We ran r²SCAN on TiMo5Al2 (space group P-4m2, no. 115) and found that its volume is 15.2 Å³/atom.
When AuPSe2 (space group Pm) (on the lattice of AuPS2) is calculated with r²SCAN+D3(BJ), the density of states within about 0.2 eV of the Fermi level is 0.242 states/eV per atom and the mean Fermi velocity is 3.157 10⁵ m/s.
When Ti3GeN2 (space group P6_3/mmc, no. 194) ((11-20) biaxial strain, ε∥ = -2.25%, ε⊥ = 0) is calculated with MS0, the density of states within about 0.4 eV of the Fermi level is 0.401 states/eV per atom.
When Mg2SSe (space group P3m1) is calculated with r²SCAN, the energy of formation is -1.56 eV/atom.